Simulation summary

harmonic transition-state theory on RPBE//rev-vdW-DF2 run on SiH2I2* → SiHI2* + H* on Co/Si-terminated CoSi(100) (remark: it probably has a faster way to split; an earlier saddle may be higher) finished: log10 of the backward rate constant in s⁻¹ (300 °C, per site at unit coverages) = 6.1, log10 of the reaction probability per collision from the gas (300 °C) = 0.0
PBEsol on rescaled r2SCAN geometries run on hexagonal VSi2 (P6222) (remark: not checked against measurements) finished: bulk ballistic conductance per area at 300 K (along [2-1-10]) = 0.430 ×10¹⁵ S/m²